- methyl-terminated amorphous SiO2 with residual OH (2.8 Si-CH3 and 1.4 OH per nm²), a model of SiOCH, reaction C3H9Si* + H2O → C3H10OSi + H* at a full inhibitor layer of (dimethylamino)trimethylsilane (bound by SiMe3(NMe2) + H* → SiC3H9* + C2H7N; 0.7 per nm²), 1.45 nm² cell, gas at 10 Pa: transition-state theory on r2SCAN+rVV10 (remark: this method missed its lab check on layers' densities and losses; one patch of a glass that a learned potential made; the slab may have a lower form) log10 k_des (k_des in s⁻¹) for the gaseous product at 250 °C 10.0, log10 of the probability of reaction per gas-surface collision at 250 °C -15.9